Simulation summary

| formula | system | functional | remark | trap energy ET − EV for the +1/0 transition, with respect to the Si0.25Ge0.75 valence band [eV] | trap energy ET − EV for the 0/-1 transition, with respect to the Si0.25Ge0.75 valence band [eV] |
|---|---|---|---|---|---|
| interstitial H near the interface of SiO2 on relaxed Si0.25Ge0.75(001) | site 8.7 Å into the Si0.25Ge0.75 layer from interface 1, +1 charge state bonded to 1 Ge + 1 Si, -1 charge state bonded to 1 Si | HISS | one site in one model; a metastable level in HSE06; its depth differs with its charge; the same calculation in HSE06 missed its lab check | 0.84 | 0.45 |